According to PET-OMat-S (machine-learned potential), MnCoS2 in R-3m, rhombohedral has a C44 of 40.91 GPa, a VRH Poisson's ratio of 0.274, a longitudinal acoustic velocity (polycrystalline average) of 5.219 km/s, a transverse acoustic velocity vT in polycrystalline form of 2.911 km/s and a ΘD (elastic) of 392.8 K. According to DFT-LDA, ordered Mg0.5Cd0.5Se in P3m1, trigonal has a lowest optical phonon frequency at Γ (imaginary shown as negative) of 41.95 cm-1. According to MS2, a freestanding sheet of BN has a CBM depth below vacuum of 0.98 eV. According to GGA-PBEsol, ordered PbZr0.5Ti0.5O3 in P4mm, tetragonal (+0.8% (001) biaxial strain) has an average volume per atom of 13.5 Å3/atom. At the GGA-PBEsol level, ThOS in P4/nmm, tetragonal (remark: without LO-TO splitting) shows a top zone-centre optical mode of 479 cm-1. At the HSE06 hybrid DFT level, KTlAl2H8 in Cmmm, orthorhombic shows a calculated direct gap Eg,dir of 3.227 eV. At the r2SCAN meta-GGA level, a sheet of MgSn2O3 (+2% uniaxial strain along a shortest lattice vector) shows a valence band maximum below the vacuum level of 5.13 eV. At the MACE-MPA-0 (machine-learned potential) level, CoNiCu in Cm, monoclinic (-3% uniaxial deformation along [010]) shows an average volume per atom of 11.1 Å3/atom. At the GGA-PBE level, TiMoN2 in P-6 (+2% uniaxial strain along [11-20]) (remark: doubtful) shows a near-Fermi-level density of states (DOS, window half-width ≈ 0.4 eV) of 0.244 states/eV per atom. At the PBEsol+U level, ordered GeZr0.5Ti0.5O3 in Fm-3m, cubic shows a calculated band gap of 1.59 eV. According to PET-OMAD-S+D3(BJ) (machine-learned potential), ordered W0.5Mo0.5S1.5Se0.5 in P3m1, trigonal (-1.6% (0001) biaxial strain) has a strain energy of 8.117 meV atom⁻¹ and an average in-plane normal stress (+ tensile, − compressive) of -4.965 GPa. According to PET-OMat-S (machine-learned potential), 2H-BaCoO3 (+2% (0001) biaxial strain, out-of-plane dimension fixed) has a strain energy of 6.967 meV atom⁻¹ and an average in-plane normal stress (+ tensile, − compressive) of 4.013 GPa. At the rev-vdW-DF2 level, a freestanding sheet of AsSbSe3 (remark: doubtful) shows a CBM depth below vacuum of 4.83 eV. At the GGA-PBE level, PbCd3Se2Te2 in Pm (-1.6% biaxial strain in the (010) plane) shows a calculated band gap of 0.98 eV. According to SCAN, Ge4Si5C3 in P3m1, trigonal (P = 6 GPa) (remark: doubtful) has a near-Fermi-level density of states (DOS, window half-width ≈ 0.4 eV) of 0.127 states/eV per atom. At the r2SCAN+D3(BJ) level, GaSe in C2/m, monoclinic shows a harmonic mean of the directional hole effective masses of 0.321 mₑ. When GaSe (phase not stated) is measured, the hole mass is 0.5 m_e (density-of-states, approximate value, p-type, Hall constant).